Relaxed structures from a DFT study of interstitial H at the Σ3 (111)[1-10] symmetric tilt grain boundary in diamond-cubic Si

They can include metastable forms and reference structures, such as a clean host or a free molecule. Learned potentials proposed many of the starting structures, and made any amorphous part.

A periodic cell (HSi216, net moment 1 μB), relaxed in r2SCAN:
217
Lattice="16.3327 0 0 0 16.3327 0 0 0 16.3327" pbc="T T T"
Si 13.616 0.007 0.003
Si 0.012 2.737 0.017
Si 5.442 2.72 -0.001
Si 10.884 2.721 0.001
Si 8.163 5.443 -0.001
Si 5.451 8.175 -0.001
Si 10.884 8.166 0
Si 16.329 8.166 -0.001
Si 2.719 10.887 -0.001
Si 8.169 10.892 0
Si 13.607 10.888 0
Si 5.443 13.608 0
Si 10.891 13.614 0.001
Si 16.331 13.608 0.001
Si 8.164 16.331 0
Si 4.083 6.806 1.341
Si 4.092 1.338 1.354
Si 9.524 1.359 1.361
Si 14.98 1.37 1.369
Si 6.803 4.081 1.36
Si 12.244 4.082 1.362
Si 1.444 4.168 1.448
Si 9.523 6.804 1.361
Si 14.947 6.816 1.353
Si 1.358 9.527 1.36
Si 6.809 9.532 1.36
Si 12.242 9.531 1.361
Si 4.08 12.247 1.361
Si 14.968 12.248 1.361
Si 9.529 12.252 1.361
Si 1.359 14.968 1.362
Si 6.808 14.966 1.361
Si 12.252 14.976 1.363
H 2.385 5.116 2.395
Si 2.742 2.663 2.744
Si 8.163 2.72 2.722
Si 13.6 2.717 2.724
Si 5.431 5.435 2.714
Si 10.884 5.444 2.723
Si 16.271 5.466 2.745
Si 2.711 8.152 2.714
Si 8.16 8.163 2.722
Si 13.6 8.174 2.726
Si 5.439 10.883 2.722
Si 10.882 10.888 2.723
Si 16.329 10.887 2.722
Si 2.72 13.607 2.723
Si 8.165 13.605 2.723
Si 13.606 13.607 2.723
Si 5.451 16.323 2.726
Si 10.883 16.329 2.723
Si 16.327 16.323 2.724
Si 1.351 1.338 4.095
Si 6.806 1.359 4.087
Si 12.242 1.356 4.085
Si 4.084 4.062 4.085
Si 9.523 4.081 4.083
Si 14.947 4.074 4.095
Si 1.337 6.808 4.087
Si 6.794 6.798 4.077
Si 12.244 6.805 4.084
Si 4.074 9.517 4.077
Si 9.521 9.524 4.083
Si 14.968 9.529 4.087
Si 1.358 12.247 4.083
Si 6.8 12.245 4.083
Si 12.244 12.248 4.084
Si 4.082 14.968 4.084
Si 9.524 14.968 4.084
Si 14.965 14.966 4.085
Si 10.884 2.721 5.445
Si 16.329 2.72 5.445
Si 2.711 5.435 5.432
Si 8.16 5.442 5.442
Si 5.437 8.161 5.44
Si 10.883 8.166 5.445
Si 2.719 10.883 5.442
Si 8.162 10.885 5.444
Si 13.606 10.889 5.446
Si 5.443 13.607 5.445
Si 10.885 13.609 5.446
Si 16.33 13.608 5.445
Si 8.166 16.33 5.446
Si 13.607 16.33 5.445
Si 5.451 2.72 5.454
Si 13.6 5.447 5.453
Si 16.328 8.175 5.455
Si 2.723 16.323 5.453
Si 4.084 1.359 6.808
Si 9.526 1.359 6.807
Si 14.968 1.359 6.806
Si 1.358 4.081 6.806
Si 6.809 4.081 6.812
Si 12.242 4.082 6.81
Si 4.074 6.797 6.796
Si 9.521 6.804 6.803
Si 14.968 6.807 6.809
Si 1.357 9.533 6.812
Si 6.799 9.523 6.802
Si 12.246 9.527 6.806
Si 4.08 12.245 6.803
Si 9.523 12.247 6.805
Si 14.968 12.249 6.807
Si 1.358 14.966 6.81
Si 6.803 14.97 6.806
Si 12.246 14.97 6.807
Si 10.887 -0.001 8.169
Si 2.719 2.72 8.166
Si 8.169 2.721 8.172
Si 13.607 2.721 8.167
Si 5.439 5.442 8.162
Si 10.882 5.444 8.167
Si 16.329 5.443 8.166
Si 2.719 8.162 8.163
Si 8.162 8.165 8.164
Si 13.606 8.166 8.169
Si 5.441 10.885 8.164
Si 10.885 10.888 8.167
Si 16.33 10.893 8.172
Si 2.721 13.605 8.167
Si 8.164 13.609 8.167
Si 13.608 13.611 8.168
Si 5.443 16.33 8.168
Si 16.33 16.331 8.167
Si 1.359 1.359 9.527
Si 6.804 1.359 9.529
Si 12.248 1.36 9.53
Si 4.08 4.081 9.526
Si 9.529 4.082 9.532
Si 14.968 4.082 9.527
Si 1.358 6.804 9.526
Si 6.8 6.804 9.524
Si 12.244 6.805 9.527
Si 4.08 9.524 9.524
Si 9.523 9.526 9.526
Si 14.968 9.528 9.528
Si 6.803 12.247 9.526
Si 12.247 12.249 9.528
Si 1.358 12.253 9.532
Si 4.081 14.968 9.527
Si 9.525 14.97 9.528
Si 14.969 14.972 9.53
Si 8.166 -0.001 10.89
Si 13.61 0.001 10.892
Si 5.442 2.721 10.887
Si 10.891 2.722 10.894
Si 16.331 2.721 10.887
Si 2.72 5.444 10.886
Si 8.165 5.444 10.884
Si 13.606 5.444 10.886
Si 5.443 8.166 10.886
Si 10.885 8.166 10.888
Si 16.33 8.166 10.887
Si 2.721 10.888 10.884
Si 8.164 10.888 10.888
Si 13.608 10.889 10.89
Si 5.443 13.609 10.888
Si 10.887 13.611 10.89
Si 16.331 13.615 10.894
Si 2.72 16.329 10.886
Si 4.082 1.356 12.245
Si 1.359 4.083 12.247
Si 6.808 4.082 12.245
Si 4.082 6.805 12.246
Si 9.524 6.805 12.247
Si 14.965 6.806 12.245
Si 1.359 9.531 12.245
Si 6.803 9.527 12.249
Si 12.246 9.528 12.249
Si 4.082 12.248 12.247
Si 9.525 12.249 12.249
Si 6.804 14.97 12.249
Si 9.527 1.36 12.251
Si 14.973 1.363 12.254
Si 12.252 4.084 12.255
Si 14.969 12.251 12.251
Si 1.36 14.976 12.256
Si 12.249 14.972 12.251
Si 0 0.008 13.62
Si 10.889 0.001 13.613
Si 2.722 2.718 13.603
Si 8.164 2.721 13.61
Si 13.617 2.724 13.619
Si 5.451 5.447 13.602
Si 10.883 5.444 13.608
Si 16.327 5.445 13.603
Si 2.723 8.174 13.602
Si 8.166 8.166 13.609
Si 13.606 8.166 13.609
Si 5.443 10.889 13.609
Si 10.887 10.889 13.611
Si 16.33 10.888 13.61
Si 2.72 13.607 13.608
Si 8.166 13.611 13.611
Si 13.61 13.613 13.613
Si 5.442 16.33 13.609
Si 4.092 4.075 14.95
Si 1.367 1.372 14.984
Si 6.803 1.359 14.971
Si 12.251 1.363 14.975
Si 9.524 4.082 14.971
Si 14.98 4.09 14.983
Si 1.351 6.816 14.95
Si 6.806 6.808 14.971
Si 12.242 6.806 14.968
Si 4.084 9.529 14.971
Si 9.526 9.528 14.971
Si 14.968 9.527 14.97
Si 1.359 12.248 14.971
Si 6.804 12.249 14.971
Si 12.248 12.251 14.972
Si 4.082 14.966 14.968
Si 9.527 14.972 14.972
Si 14.973 14.975 14.975
Si 13.6 5.445 16.33
Si 2.742 5.465 16.275
Si 2.722 16.323 16.33

A periodic cell (HSi216, net moment 1 μB), relaxed in r2SCAN:
217
Lattice="16.3327 0 0 0 16.3327 0 0 0 16.3327" pbc="T T T"
Si 2.719 -0.001 0.004
Si 13.606 0.001 0.007
Si 5.441 2.719 0.003
Si 10.885 2.72 0.004
Si 16.327 2.722 0.007
Si 2.719 5.438 -0.002
Si 8.164 5.441 0.001
Si 13.608 5.443 0.004
Si 10.887 8.164 0.001
Si 16.33 8.166 0.002
Si 2.72 10.885 0.001
Si 13.61 10.887 0.003
Si 5.443 13.608 0.001
Si 10.89 13.61 -0.001
Si 16.329 13.61 0.004
Si 8.163 16.331 0.002
Si 4.086 6.788 1.348
Si 9.54 12.243 1.348
Si 4.081 1.358 1.365
Si 9.525 1.357 1.363
Si 14.968 1.36 1.368
Si 1.359 4.082 1.365
Si 6.805 4.077 1.362
Si 12.248 4.081 1.364
Si 9.527 6.801 1.362
Si 14.972 6.803 1.363
Si 1.361 9.523 1.362
Si 6.808 9.521 1.354
Si 12.252 9.523 1.362
Si 4.084 12.244 1.359
Si 14.97 12.248 1.365
Si 1.358 14.971 1.365
Si 6.805 14.968 1.362
Si 12.247 14.97 1.365
Si 2.719 2.719 2.726
Si 8.164 2.716 2.724
Si 13.607 2.721 2.728
Si 5.444 5.436 2.721
Si 10.887 5.441 2.724
Si 16.33 5.442 2.726
Si 2.722 8.138 2.699
Si 8.166 8.162 2.722
Si 13.612 8.164 2.724
Si 0 10.886 2.725
Si 5.448 10.88 2.713
Si 10.892 10.885 2.721
Si 2.722 13.606 2.719
Si 8.19 13.607 2.699
Si 13.609 13.609 2.726
Si 5.442 16.328 2.725
Si 10.886 16.331 2.726
Si 16.331 16.33 2.728
Si 4.092 9.486 4.046
Si 6.842 12.236 4.046
Si 1.358 1.359 4.089
Si 6.802 1.356 4.087
Si 12.246 1.359 4.086
Si 4.081 4.08 4.085
Si 9.527 4.077 4.083
Si 14.97 4.082 4.086
Si 1.361 6.802 4.084
Si 6.808 6.794 4.081
Si 12.251 6.802 4.083
Si 9.534 9.521 4.081
Si 14.972 9.527 4.087
Si 12.248 12.248 4.085
Si 1.362 12.253 4.084
Si 4.076 14.966 4.084
Si 9.527 14.968 4.084
Si 14.969 14.971 4.089
Si 13.606 0.001 5.449
Si 5.442 2.72 5.447
Si 10.886 2.719 5.447
Si 16.328 2.723 5.449
Si 2.72 5.441 5.446
Si 8.168 5.436 5.445
Si 13.61 5.443 5.447
Si 0 8.165 5.446
Si 5.448 8.153 5.44
Si 10.892 8.16 5.445
Si 2.712 10.822 5.382
Si 8.176 10.88 5.44
Si 13.608 10.886 5.447
Si 5.506 13.616 5.382
Si 10.888 13.608 5.446
Si 8.163 16.328 5.447
Si 2.724 0.001 5.451
Si 16.328 13.604 5.451
Si 4.336 11.992 6.553
Si 4.077 1.365 6.811
Si 9.523 1.358 6.808
Si 14.943 1.386 6.81
Si 1.357 4.084 6.809
Si 6.803 4.08 6.808
Si 12.243 4.085 6.807
Si 4.084 6.799 6.804
Si 9.54 6.788 6.803
Si 14.97 6.805 6.808
Si 1.362 9.524 6.813
Si 6.842 9.486 6.796
Si 12.248 9.525 6.808
Si 9.53 12.244 6.804
Si 14.963 12.251 6.811
Si 1.293 15.035 6.801
Si 6.804 14.966 6.813
Si 12.245 14.972 6.809
H 3.4 12.928 7.488
Si 5.438 0.001 8.164
Si 10.884 -0.001 8.17
Si 16.29 0.038 8.181
Si 2.716 2.726 8.173
Si 8.162 2.719 8.169
Si 13.592 2.736 8.175
Si 5.443 5.441 8.168
Si 10.89 5.439 8.17
Si 16.329 5.444 8.17
Si 8.19 8.138 8.167
Si 2.722 8.159 8.166
Si 13.609 8.166 8.169
Si 5.507 10.822 8.177
Si 10.887 10.885 8.169
Si 16.328 10.891 8.164
Si 8.169 13.606 8.166
Si 13.603 13.613 8.173
Si 2.465 13.864 8.423
Si 1.351 1.372 9.537
Si 6.8 1.359 9.531
Si 12.24 1.364 9.533
Si 4.08 4.084 9.532
Si 9.523 4.082 9.53
Si 14.965 4.088 9.533
Si 1.358 6.804 9.531
Si 6.805 6.801 9.528
Si 12.247 6.805 9.53
Si 4.076 9.524 9.527
Si 9.527 9.523 9.528
Si 14.97 9.529 9.53
Si 12.245 12.248 9.532
Si 6.805 12.253 9.527
Si 9.524 14.97 9.531
Si 14.957 14.977 9.537
Si 1.293 12.241 9.595
Si 4.088 15.035 9.595
Si 2.708 0.038 10.931
Si 13.598 0.004 10.896
Si 5.439 2.723 10.893
Si 10.881 2.723 10.894
Si 16.325 2.73 10.896
Si 2.719 5.444 10.892
Si 8.163 5.442 10.891
Si 13.606 5.447 10.894
Si 5.442 8.165 10.888
Si 10.886 8.166 10.891
Si 16.331 8.168 10.89
Si 2.724 10.891 10.893
Si 8.163 10.886 10.888
Si 13.606 10.889 10.893
Si 5.438 13.604 10.893
Si 10.884 13.609 10.892
Si 16.291 13.621 10.931
Si 8.16 16.33 10.89
Si 9.525 6.803 12.25
Si 6.802 9.527 12.249
Si 4.078 1.386 12.278
Si 9.52 1.36 12.253
Si 14.966 1.362 12.255
Si 1.356 4.088 12.257
Si 6.803 4.082 12.252
Si 12.245 4.083 12.253
Si 4.081 6.805 12.251
Si 14.968 6.808 12.253
Si 1.358 9.529 12.252
Si 12.246 9.526 12.251
Si 9.523 12.248 12.251
Si 14.943 12.25 12.278
Si 4.077 12.251 12.258
Si 1.352 14.977 12.264
Si 6.8 14.971 12.252
Si 12.24 14.972 12.257
Si 5.439 0.001 13.615
Si 10.881 0.001 13.615
Si 16.325 0.004 13.623
Si 2.714 2.736 13.629
Si 8.161 2.721 13.614
Si 13.606 2.723 13.616
Si 5.441 5.442 13.612
Si 10.885 5.443 13.613
Si 16.327 5.447 13.615
Si 2.719 8.166 13.612
Si 8.165 8.164 13.609
Si 13.607 8.167 13.614
Si 5.442 10.886 13.613
Si 10.886 10.887 13.612
Si 16.328 10.889 13.615
Si 2.716 13.613 13.618
Si 8.162 13.609 13.612
Si 13.593 13.614 13.628
Si 1.356 1.364 14.981
Si 6.803 1.359 14.975
Si 12.245 1.36 14.976
Si 4.081 4.085 14.978
Si 9.525 4.081 14.974
Si 14.968 4.083 14.976
Si 1.359 6.805 14.974
Si 6.805 6.802 14.97
Si 12.248 6.804 14.974
Si 4.081 9.525 14.973
Si 9.527 9.523 14.97
Si 14.97 9.526 14.975
Si 1.357 12.248 14.976
Si 6.803 12.247 14.973
Si 12.243 12.247 14.978
Si 4.08 14.972 14.976
Si 9.523 14.97 14.975
Si 14.965 14.972 14.981
Si 5.444 8.161 16.329
Si 8.168 10.885 16.329

A periodic cell (HSi216, net moment 1 μB), relaxed in r2SCAN:
217
Lattice="16.3327 0 0 0 16.3327 0 0 0 16.3327" pbc="T T T"
Si 5.451 2.722 0.003
Si 10.887 2.72 0
Si 16.308 2.777 0.023
Si 2.724 5.449 0.003
Si 8.167 5.444 0.001
Si 13.6 5.449 0.004
Si 5.445 8.166 0.001
Si 10.886 8.167 0.002
Si 16.33 8.165 0.001
Si 2.722 10.886 0
Si 8.169 10.885 0.002
Si 13.612 10.889 0
Si 5.451 13.598 0.004
Si 10.891 13.61 0
Si 2.779 16.307 0.023
Si 8.167 16.329 0.001
Si 4.103 1.365 1.373
Si 9.527 1.358 1.361
Si 14.967 1.378 1.365
Si 1.367 4.102 1.373
Si 6.808 4.084 1.363
Si 12.245 4.081 1.365
Si 4.085 6.807 1.363
Si 9.527 6.805 1.362
Si 14.969 6.805 1.363
Si 1.36 9.526 1.361
Si 6.807 9.525 1.362
Si 12.25 9.528 1.361
Si 4.083 12.243 1.365
Si 9.529 12.249 1.361
Si 14.977 12.255 1.355
Si 1.38 14.965 1.365
Si 6.807 14.968 1.363
Si 12.257 14.975 1.355
Si 0.007 0.005 2.71
Si 2.722 2.72 2.724
Si 8.166 2.719 2.724
Si 13.599 2.721 2.733
Si 5.444 5.443 2.723
Si 10.885 5.443 2.724
Si 16.327 5.449 2.732
Si 2.72 8.165 2.724
Si 8.165 8.164 2.724
Si 13.608 8.165 2.724
Si -0.001 10.889 2.72
Si 5.444 10.883 2.724
Si 10.889 10.887 2.722
Si 2.722 13.597 2.733
Si 8.167 13.607 2.724
Si 13.613 13.612 2.718
Si 5.451 16.326 2.732
Si 10.891 16.33 2.72
Si 1.36 1.359 4.084
Si 6.808 1.358 4.088
Si 12.241 1.359 4.09
Si 4.083 4.081 4.084
Si 9.525 4.081 4.085
Si 14.967 4.081 4.087
Si 1.359 6.807 4.088
Si 6.804 6.803 4.085
Si 12.247 6.803 4.084
Si 4.082 9.523 4.085
Si 9.527 9.526 4.083
Si 14.97 9.528 4.081
Si 1.36 12.24 4.09
Si 6.804 12.246 4.084
Si 12.251 12.25 4.08
Si 4.083 14.965 4.087
Si 9.529 14.969 4.081
Si 14.977 14.975 4.075
Si -0.001 2.72 5.444
Si 5.443 2.719 5.445
Si 10.882 2.719 5.45
Si 2.721 5.442 5.445
Si 8.164 5.441 5.447
Si 13.608 5.443 5.447
Si 5.442 8.162 5.447
Si 10.886 8.164 5.445
Si 16.33 8.167 5.445
Si 2.721 10.88 5.45
Si 8.165 10.885 5.445
Si 13.609 10.887 5.443
Si -0.001 13.61 5.441
Si 5.444 13.606 5.447
Si 10.889 13.608 5.443
Si 2.722 16.33 5.444
Si 8.169 16.328 5.445
Si 13.612 16.33 5.441
Si 4.082 1.358 6.805
Si 9.521 1.358 6.81
Si 14.97 1.358 6.804
Si 1.359 4.081 6.805
Si 6.802 4.08 6.808
Si 12.246 4.081 6.807
Si 4.081 6.801 6.808
Si 9.525 6.802 6.806
Si 14.969 6.805 6.805
Si 1.36 9.52 6.81
Si 6.804 9.524 6.806
Si 12.248 9.526 6.804
Si 4.082 12.245 6.807
Si 9.527 12.247 6.804
Si 14.97 12.249 6.802
Si 1.36 14.969 6.804
Si 6.807 14.968 6.805
Si 12.25 14.969 6.802
Si 2.72 2.719 8.165
Si 8.159 2.718 8.172
Si 13.608 2.719 8.165
Si 5.441 5.439 8.17
Si 10.885 5.441 8.168
Si 16.331 5.444 8.164
Si 2.72 8.158 8.172
Si 8.164 8.162 8.168
Si 13.607 8.164 8.166
Si 5.442 10.883 8.168
Si 10.886 10.885 8.166
Si 16.33 10.885 8.163
Si 2.72 13.607 8.165
Si 8.165 13.606 8.166
Si 13.608 13.607 8.165
Si 5.445 16.329 8.164
Si 10.886 16.328 8.163
Si 16.33 16.329 8.165
Si 1.359 1.357 9.525
Si 6.798 1.356 9.533
Si 12.243 1.358 9.523
Si 4.078 4.077 9.532
Si 9.523 4.08 9.529
Si 14.968 4.084 9.523
Si 1.358 6.797 9.533
Si 6.802 6.801 9.53
Si 12.246 6.803 9.527
Si 4.081 9.522 9.529
Si 9.525 9.524 9.528
Si 14.969 9.525 9.525
Si 1.359 12.242 9.523
Si 6.804 12.245 9.527
Si 12.247 12.246 9.527
Si 4.085 14.967 9.523
Si 9.527 14.968 9.525
Si 14.969 14.968 9.525
Si 5.434 2.716 10.898
Si 10.886 2.719 10.888
Si 16.329 2.722 10.881
Si 2.717 5.432 10.898
Si 8.161 5.439 10.891
Si 13.608 5.443 10.887
Si 5.441 8.16 10.891
Si 10.885 8.162 10.889
Si 16.331 8.166 10.886
Si 2.721 10.885 10.888
Si 8.164 10.883 10.889
Si 13.608 10.883 10.887
Si 5.444 13.607 10.887
Si 10.885 13.606 10.887
Si 16.327 13.598 10.881
Si 2.724 16.327 10.881
Si 8.167 16.329 10.886
Si 13.6 16.326 10.881
Si 9.526 1.358 12.249
Si 14.958 1.366 12.228
Si 12.248 4.081 12.249
Si 14.968 6.807 12.246
Si 1.359 9.525 12.249
Si 12.246 9.523 12.249
Si 4.083 12.246 12.249
Si 9.525 12.245 12.249
Si 14.967 12.243 12.249
Si 1.367 14.957 12.228
Si 6.808 14.967 12.246
Si 12.245 14.965 12.249
Si 4.07 1.35 12.261
Si 1.351 4.069 12.261
Si 6.8 4.077 12.253
Si 4.078 6.798 12.253
Si 9.523 6.801 12.25
Si 6.802 9.522 12.25
Si 2.704 2.703 13.627
Si 8.166 2.719 13.611
Si 13.608 2.72 13.61
Si 5.434 5.432 13.614
Si 10.886 5.442 13.611
Si 16.329 5.449 13.608
Si 2.72 8.164 13.611
Si 8.16 8.158 13.612
Si 13.608 8.165 13.611
Si -0.002 10.886 13.61
Si 5.443 10.885 13.611
Si 10.882 10.88 13.611
Si 2.722 13.606 13.61
Si 8.166 13.607 13.611
Si 13.599 13.597 13.609
Si 5.451 16.327 13.608
Si 10.887 16.33 13.61
Si 16.308 16.306 13.552
Si 6.806 1.357 14.973
Si 12.247 1.359 14.971
Si 4.07 4.069 14.98
Si 9.526 4.081 14.972
Si 14.958 4.102 14.965
Si 1.359 6.805 14.973
Si 6.798 6.797 14.974
Si 12.243 6.807 14.972
Si 4.082 9.525 14.972
Si 9.521 9.52 14.972
Si 14.97 9.526 14.972
Si 1.36 12.246 14.971
Si 6.808 12.242 14.972
Si 12.241 12.24 14.971
Si 4.103 14.957 14.965
Si 9.527 14.969 14.972
Si 14.967 14.965 14.951
Si 1.272 1.27 15.059
H 0.329 0.326 16.004
Si 13.621 0.005 16.325
Si 0.007 13.62 16.325

A periodic cell (HSi216, net moment 1 μB), relaxed in r2SCAN:
217
Lattice="16.3327 0 0 0 16.3327 0 0 0 16.3327" pbc="T T T"
Si 2.712 0.007 0.007
Si 5.445 2.722 -0.001
Si 2.721 10.891 -0.001
Si 13.611 10.888 -0.001
Si 5.442 13.612 -0.001
Si 16.326 13.621 0.007
H 16.007 0.335 0.323
Si 15.061 1.272 1.273
Si 4.085 1.361 1.361
Si 9.526 1.359 1.359
Si 1.374 4.104 1.367
Si 6.806 4.083 1.36
Si 12.262 4.071 1.352
Si 4.09 6.809 1.36
Si 9.534 6.799 1.358
Si 14.974 6.807 1.359
Si 1.363 9.528 1.36
Si 6.811 9.522 1.36
Si 12.25 9.527 1.36
Si 4.091 12.242 1.361
Si 9.524 12.243 1.36
Si 14.972 12.248 1.361
Si 1.365 14.968 1.38
Si 6.805 14.971 1.36
Si 12.229 14.958 1.367
Si 5.445 -0.001 2.722
Si 2.725 2.722 2.722
Si 8.167 2.72 2.72
Si 13.628 2.705 2.705
Si 5.447 5.444 2.721
Si 10.899 5.434 2.718
Si 0.004 5.451 2.724
Si 2.725 8.166 2.721
Si 8.173 8.16 2.72
Si 13.613 8.166 2.72
Si 0.001 10.888 2.722
Si 5.451 10.882 2.721
Si 10.889 10.887 2.721
Si 2.734 13.6 2.723
Si 8.166 13.608 2.721
Si 13.611 13.608 2.722
Si 10.882 16.329 2.724
Si 0.024 16.308 2.779
Si 1.374 1.367 4.104
Si 6.806 1.36 4.083
Si 12.263 1.351 4.071
Si 4.085 4.083 4.083
Si 9.533 4.079 4.079
Si 14.981 4.071 4.071
Si 1.364 6.809 4.086
Si 6.81 6.803 4.082
Si 12.255 6.8 4.079
Si 4.087 9.525 4.082
Si 9.53 9.524 4.082
Si 14.973 9.527 4.083
Si 1.366 12.245 4.083
Si 6.808 12.246 4.083
Si 12.25 12.248 4.083
Si 4.088 14.967 4.083
Si 9.524 14.969 4.086
Si 14.966 14.959 4.104
Si 5.447 2.721 5.444
Si 10.899 2.718 5.434
Si 2.724 5.445 5.445
Si 8.171 5.441 5.441
Si 13.615 5.434 5.434
Si 0.002 8.168 5.445
Si 5.448 8.164 5.443
Si 10.892 8.162 5.441
Si 2.725 10.885 5.445
Si 8.169 10.885 5.443
Si 13.612 10.887 5.444
Si 5.448 13.608 5.445
Si 10.889 13.609 5.445
Si 8.165 16.331 5.446
Si 0.004 2.724 5.451
Si 0.005 13.6 5.451
Si 2.733 16.328 5.451
Si 13.609 16.329 5.451
Si 4.09 1.36 6.809
Si 9.535 1.358 6.798
Si 14.974 1.359 6.807
Si 1.364 4.086 6.809
Si 6.81 4.082 6.803
Si 12.255 4.079 6.8
Si 4.087 6.805 6.805
Si 9.531 6.802 6.803
Si 14.975 6.799 6.799
Si 1.364 9.527 6.807
Si 6.808 9.526 6.804
Si 12.251 9.524 6.803
Si 4.085 12.248 6.805
Si 9.528 12.246 6.805
Si 14.973 12.243 6.809
Si 1.364 14.969 6.807
Si 6.806 14.97 6.807
Si 12.247 14.969 6.809
Si 2.725 2.721 8.166
Si 8.173 2.72 8.16
Si 13.613 2.72 8.166
Si 0.002 5.445 8.168
Si 5.448 5.443 8.164
Si 10.892 5.441 8.162
Si 2.725 8.166 8.166
Si 8.169 8.164 8.164
Si 13.613 8.16 8.16
Si 0.003 10.886 8.169
Si 5.446 10.887 8.166
Si 10.89 10.885 8.164
Si 2.725 13.608 8.167
Si 8.167 13.608 8.166
Si 13.613 13.608 8.166
Si 0.002 16.331 8.167
Si 5.447 16.33 8.169
Si 10.888 16.331 8.168
Si 1.363 1.36 9.528
Si 6.811 1.36 9.522
Si 12.25 1.36 9.527
Si 4.087 4.083 9.525
Si 9.53 4.082 9.524
Si 14.974 4.083 9.527
Si 1.364 6.807 9.527
Si 6.808 6.804 9.526
Si 12.252 6.803 9.524
Si 4.085 9.528 9.528
Si 9.529 9.526 9.526
Si 14.973 9.522 9.522
Si 6.806 12.249 9.528
Si 12.251 12.246 9.525
Si 1.362 12.251 9.53
Si 4.082 14.971 9.53
Si 9.526 14.97 9.527
Si 14.973 14.971 9.528
Si 2.721 -0.001 10.891
Si 13.611 -0.001 10.888
Si 0.001 2.722 10.888
Si 5.451 2.721 10.882
Si 10.889 2.721 10.887
Si 2.725 5.445 10.885
Si 8.169 5.443 10.885
Si 13.612 5.444 10.887
Si 0.003 8.169 10.887
Si 5.446 8.166 10.887
Si 10.89 8.164 10.885
Si 2.724 10.889 10.889
Si 8.167 10.887 10.887
Si 13.612 10.882 10.882
Si 0.001 13.612 10.891
Si 5.444 13.61 10.889
Si 10.888 13.608 10.885
Si 8.164 16.33 10.887
Si 4.091 1.361 12.242
Si 9.524 1.36 12.244
Si 14.973 1.361 12.248
Si 1.366 4.083 12.245
Si 6.808 4.083 12.246
Si 12.25 4.083 12.248
Si 4.085 6.805 12.248
Si 9.528 6.805 12.246
Si 14.973 6.809 12.244
Si 6.806 9.528 12.249
Si 12.251 9.525 12.246
Si 9.528 12.248 12.248
Si 14.972 12.242 12.242
Si 12.25 14.967 12.245
Si 1.362 9.53 12.251
Si 4.081 12.252 12.252
Si 1.356 14.977 12.258
Si 6.803 14.971 12.251
Si 5.442 -0.001 13.612
Si 16.326 0.007 13.622
Si 2.734 2.723 13.599
Si 8.167 2.721 13.608
Si 13.611 2.722 13.608
Si 5.448 5.445 13.608
Si 10.889 5.445 13.609
Si 0.006 5.451 13.6
Si 2.725 8.167 13.608
Si 8.167 8.166 13.608
Si 13.613 8.166 13.608
Si 0.001 10.891 13.612
Si 5.444 10.889 13.61
Si 10.888 10.885 13.608
Si 2.719 13.614 13.614
Si 8.166 13.608 13.608
Si 13.611 13.599 13.599
Si 10.882 16.328 13.601
Si 1.366 1.381 14.967
Si 6.805 1.36 14.97
Si 12.23 1.367 14.959
Si 4.088 4.083 14.967
Si 9.524 4.086 14.969
Si 14.966 4.104 14.959
Si 1.364 6.807 14.969
Si 6.806 6.807 14.97
Si 12.247 6.809 14.969
Si 4.082 9.53 14.971
Si 9.526 9.527 14.97
Si 14.973 9.528 14.971
Si 12.25 12.245 14.967
Si 1.356 12.257 14.977
Si 6.803 12.251 14.971
Si 4.076 14.977 14.977
Si 9.526 14.969 14.969
Si 14.953 14.967 14.968
Si 10.882 2.724 16.329
Si 0.025 2.779 16.309
Si 8.165 5.445 16.331
Si 2.733 5.451 16.328
Si 13.609 5.451 16.329
Si 0.002 8.167 16.331
Si 5.447 8.169 16.33
Si 10.888 8.168 16.331
Si 8.164 10.886 16.33
Si 10.882 13.6 16.328
Si 8.166 16.331 16.331
Si 13.554 16.308 16.309
